First-principles data

Within transition-state theory on rev-vdW-DF2 on r2SCAN+rVV10 geometries, a free-standing graphene sheet with a six-atom vacancy (one ring), O substituted at its 6 edge sites and one CH4 molecule on top (remark: not checked against measurements; rough, by a factor of ten or more; no tunnelling) is found to have a base-10 logarithm of the membrane-crossing rate per opening in s⁻¹ from the gas phase at 1 bar and 25 °C of -9.6 and a base-10 logarithm of the membrane-crossing rate per opening in s⁻¹ from the gas phase at 1 bar and 400 °C of -0.7.